With harmonic transition-state theory on optB88-vdW//rev-vdW-DF2, we obtain for the reaction H2* → 2 H* on Ir(211) precovered with 9.1 O per nm² (1.09 nm² cell) (remark: the same calculation in rev-vdW-DF2 missed its lab check on clean surfaces' barriers; a pose with a barely broken bond is lower; an adsorbed state may be short-lived; the layer has a lower arrangement that the search missed; the search may have missed a lower arrangement of the layer; the saddle is mainly another motion than the bond's breaking) a log10(kf/s⁻¹) at 200 °C of 10.0, a log10(kf/s⁻¹) at 300 °C of 10.3 and a log10(kf/s⁻¹) at 400 °C of 10.5. With harmonic transition-state theory on rev-vdW-DF2, we obtain for the reaction CHOH* → HCO* + H* on Mo/Si-terminated tetragonal MoSi2(110) (remark: this method missed its lab check on barriers) a log10(kf/s⁻¹) at 200 °C of 10.1, a log10(kf/s⁻¹) at 300 °C of 10.6, a log10(kf/s⁻¹) at 400 °C of 10.9 and a log10 of the reverse rate constant in s⁻¹ at 300 °C, per site at unit coverages of 0.5. Calculations on the elementary reaction Mo(C6H6)(CO)3(ads) → Mo(cyclo[CCHCHCHCHCH])(CO)3(ads) + H(ads) on Mo(110) bearing 1.7 pre-adsorbed C6H6 per nm² (surface cell area 1.75 nm²) with harmonic transition-state theory on optB88-vdW//rev-vdW-DF2 (remark: the same calculation in rev-vdW-DF2 missed its lab check on clean surfaces' barriers; the barrier may be too high, as the path starts above the reactants' lowest state; may be too fast, as any rise to the separated fragments isn't counted) yield a log10(kf/s⁻¹) at 200 °C of -8.4, a log10(kf/s⁻¹) at 300 °C of -4.5, a log10(kf/s⁻¹) at 400 °C of -1.8 and a log10 of the unblocked reaction probability per gas-surface encounter at 300 °C (no blocking by the layer) of 0.0. Calculations on the reaction AlH(CH3)Cl* → AlHCl* + CH3* on Al/Cu-terminated θ-CuAl2(101) with harmonic transition-state theory on RPBE//rev-vdW-DF2 yield a log10(kf/s⁻¹) at 200 °C of 6.6, a log10(kf/s⁻¹) at 300 °C of 7.7, a log10(kf/s⁻¹) at 400 °C of 8.4, a log10 of the reverse rate constant in s⁻¹ at 300 °C, per site at unit coverages of 7.7 and a log10 γ at 300 °C, γ = reaction probability per gas-surface collision of -3.5. With harmonic transition-state theory on optB88-vdW//rev-vdW-DF2, we obtain for the reaction Rh(acac)3* → Rh(acac)2* + acac* on Rh(111) precovered with 11.4 Al per nm² (1.57 nm² cell, acac: acetylacetonate) (remark: the same calculation in rev-vdW-DF2 missed its lab check on clean surfaces' barriers; the surface itself rearranges; the layer has a lower arrangement that the search missed; the barrier may be far too high, as the path may not begin at the reactant's lowest pose; the search may have missed a lower arrangement of the layer; the path may rise further; only an estimate, as no saddle converged; may be too fast, as any rise to the separated fragments isn't counted; further bonds break past the saddle) a log10(kf/s⁻¹) at 200 °C of -18.2, a log10(kf/s⁻¹) at 300 °C of -12.2 and a log10(kf/s⁻¹) at 400 °C of -8.0. With harmonic transition-state theory on RPBE//rev-vdW-DF2, we obtain for the reaction Ru(acac)2(CO)2* → Ru(CH3C(O)CC(CH3)O)(acac)(CO)2* + H* on Al-terminated RuAl(100) precovered with 14.9 Al per nm² (1.61 nm² cell, acac: acetylacetonate) (remark: the program warned about an electronic state; an adsorbed state may be short-lived; the layer is metastable; may be too fast, as any rise to the separated fragments isn't counted; the reactant is unbound in this method, so this means little) a log10(kf/s⁻¹) at 200 °C of -3.4, a log10(kf/s⁻¹) at 300 °C of -0.6 and a log10(kf/s⁻¹) at 400 °C of 1.4. Calculations on the reaction N2H4* → 2 NH2* on Ru(10-15) precovered with 2.4 Me-amd per nm² (1.69 nm² cell, Me-amd: N,N'-dimethylacetamidinate) with harmonic transition-state theory on r2SCAN+rVV10//rev-vdW-DF2 (remark: the same calculation in rev-vdW-DF2 missed its lab check on clean surfaces' barriers) yield a log10(kf/s⁻¹) at 200 °C of 9.3, a log10(kf/s⁻¹) at 300 °C of 10.0, a log10(kf/s⁻¹) at 400 °C of 10.5 and a log10 of the reverse rate constant in s⁻¹ at 300 °C, per site at unit coverages of -11.3. Calculations on loss of cyclopentadienyl from Al(N(CH3)2)2(Cp)* to give Al(N(CH3)2)2* and (Cp)* on the Al termination of NiAl(100) with harmonic transition-state theory on RPBE//rev-vdW-DF2 (remark: an adsorbate's ring lies on the surface, and has nearly left its metal) yield a log10(kf/s⁻¹) at 200 °C of 8.8, a log10(kf/s⁻¹) at 300 °C of 10.0 and a log10(kf/s⁻¹) at 400 °C of 10.9.